Crystal; Symmetry; System; Theory; Remark; Result; experimental value
orthorhombic CdHg3ZnTe5; Imm2; 2 GPa; Stillinger-Weber (force field); without LO-TO splitting; maximum zone-center phonon frequency (no LO-TO splitting) 266 cm⁻¹; -
tetragonal SrAuPdSi2; I-4m2; -; WC; -; average DOS within approximately ±0.2 eV of the Fermi level 0.452 states/eV per atom; -
cubic Ca3CdF8; Pm-3m; -; HISS+SOC; -; enthalpy of mixing ΔH_mix from the Fm-3m end members CaF2 and CdF2 1.485 meV/atom; -
orthorhombic MgPt2In; Cmcm; -; SevenNet-0 (machine-learned potential); -; formation energy -0.66 eV/atom; -
monoclinic Rb2SBr4I2; C2/m; -; BEEF-vdW; -; atomic volume 38.2 Å³/atom; -
SnGe3; Cmcm; -; DFT-HSE06; -; calculated E_gap 0.00 eV; -
rhombohedral YCoH6; R-3m; -; PET-OMat-S (machine-learned potential); -; formation energy -0.36 eV/atom; -
monoclinic BeAlSiP3; Cc; -; DFT-r2SCAN; -; static dielectric constant ε_0 10.0; -
monoclinic AlSBr; C2/m; -; r2SCAN+rVV10; -; calculated E_g (direct) 3.683 eV; -
monoclinic Ag4Al; C2/m; -; DFT-r2SCAN; -; atomic volume 16.8 Å³/atom; -
tetragonal MgInAlSe4; I-4; -; mTASK; -; CBM effective mass 0.39 mₑ; -
cubic Ta3Pd; Pm-3n; -; optPBE-vdW; without LO-TO splitting; maximum zone-center phonon frequency (no LO-TO splitting) 241 cm⁻¹; -
tetragonal Sn3Ge2C; I-4m2; -; SevenNet-0 (machine-learned potential); doubtful: it relaxed to a cell whose proportions differ from the given one's by over 8%; bulk modulus K 60 GPa; -
rhombohedral Mg2CdZn2O5; R-3m; -; PET-MAD-S 1.6 (machine-learned potential); -; bulk modulus K 164 GPa; -
trigonal Ga4Al2As5Sb; P3m1; -; DFT-r2SCAN; -; CBM effective mass 0.15 mₑ; -
OsPSb; Pmn21; -; PET-OMat-S+D3(BJ) (machine-learned potential); -; formation energy -0.29 eV/atom; -
cubic Ba2ZrPtO6; Fm-3m; -; DFT-HSE06; -; calculated E_g (direct) 3.303 eV; -
RbKSe; F-43m; -; DFT-r2SCAN; -; atomic volume 40.8 Å³/atom; -
YLuF2Cl4; C2; -; DFT-r2SCAN; -; "mass density 4.599 g/cm^3; average nearest-neighbor distance 2.441 angstrom; cell length a 8.806 angstrom; cell parameter along the b axis 5.738 angstrom; lattice constant c 6.730 angstrom; conventional-cell β 109.6 °"; -
orthorhombic AsPO4; Cmcm; -; r2SCAN+D3(BJ); without LO-TO splitting; maximum zone-center phonon frequency (no LO-TO splitting) 1094 cm⁻¹; -
rhombohedral perovskite LaCuO3; -; -1% (10-10) biaxial strain; DFT-r2SCAN; -; "lattice constant c 13.04 angstrom; mass density 7.333 g/cm^3; average nearest-neighbor distance 2.043 angstrom; minimum first-shell coordination distance d_min of Cu 1.930 angstrom; longest Cu bond length in the first coordination shell 1.950 angstrom; strain perpendicular to the (10-10) plane 1.053 %"; unstrained LaCuO3 (trigonal, R-3c): a = 5.499, c = 13.217 Å
tetragonal ZrCuGe2; P4/nmm; -; optB88-vdW; -; formation energy -0.47 eV/atom; -
HfTiO4; Pmc21; -; DFT-HSE06; -; atomic volume 18.4 Å³/atom; -
Mg2SrS3; P-3m1; -; DFT (LDA); -; harmonic mean of the directional hole effective masses 0.446 mₑ; -
rhombohedral In2GaAlSb4; R3m; -; DFT-PBEsol; -; bulk modulus K 47 GPa; -
Y2O2S; C2/c; -; DFT-r2SCAN; -; formation energy -3.45 eV/atom; -
orthorhombic HfZrO4; Cmmm; -; DFT-r2SCAN; -; Debye temperature (elastic) 541.6 K; -
hexagonal NaYO2; P6_3/mmc; ε_[11-20] = -1%, uniaxial; DFT-PBEsol; -; "lowest Γ-point phonon frequency excluding acoustic modes (imaginary reported as negative) 36.19 cm⁻¹; average high-frequency dielectric constant 3.622; isotropically averaged refractive index n(λ → ∞) 1.903"; -
ZrRuRhZn; Pmmm; -; r2SCAN+rVV10; -; formation energy -0.60 eV/atom; -
tetragonal ZrSc3Fe2Pd2; I4mm; -; DFT-r2SCAN; -; atomic volume 16.5 Å³/atom; -
orthorhombic Cu2ZnSiS2Se2; Fmm2; -; DFT (LDA); -; calculated E_g (direct) 0.805 eV; -
triclinic SnGe7Si4; P1; -1.6% (001) biaxial strain; DFT-PBEsol; -; "strain energy per atom 6.526 meV/atom; average in-plane normal stress (+ tensile, − compressive) -2.965 GPa"; -